compound & symmetry & theory & L* (CIELAB colour) & CIELAB a* (+ red, − green) & color parameter b* & metric chroma C*$_{ab}$ \\
\hline
antiperovskite Lu3InN & Pm-3m & r2SCAN & 76 & 0.00 & 1 & 1 \\